First-principles data

SnGeSi4 [P3m1], (11-20) surface, 6.1 Å film, hydrogen-capped
functional: HSE06@PBE
calculated bandgap energy: 2.08 eV

Fe9CoPt2 [P2/m]
functional: DFT (PBEsol)
cell length a: 5.020 Å
unit-cell edge length b: 4.021 Å
lattice parameter c: 7.176 Å
β (conventional cell): 92.41 deg

(112̄0) In₅As₄Sb surface [R3m, #160], d_slab = 8.7 Å
functional: DFT (PBEsol)
CBM depth below vacuum: 4.05 eV

(010) Ni₂GeSi surface [Pmc2₁, #26], d_slab = 17.2 Å
functional: RPBE
N(E) within ~0.2 eV of EF: 0.442 states/eV per atom